Ir4GeSi3 in R3; MACE-MPA-0 (machine-learned potential); isotropic shear modulus μ (Hill approximation) 94.41 GPa; E_VRH 253.9 GPa; single-crystal elastic constant C11 410.0 GPa; single-crystal elastic constant C12 206.1 GPa; single-crystal elastic constant C13 203.2 GPa; single-crystal elastic constant C33 403.7 GPa
In₄P₃Cl₃ in P1̄, No. 2, under biaxial strain of +2% in the (001) plane, other dimensions fixed; PBE+D3(BJ); mean distance to the closest neighbouring atom 2.560 angstrom; shortest bond length from Cl to its first coordination sphere 2.634 angstrom; longest Cl bond length in the first coordination shell 2.919 angstrom
AgCuAl₂ in P2/m, No. 10, biaxial ε∥ = +2.4%, (001) plane; GGA-PBE; theoretical electronic band gap 0.00 eV
Ca₃Ni₂O₆ in R3̄c, No. 167; r²SCAN; largest on-site spin moment 1.640 μB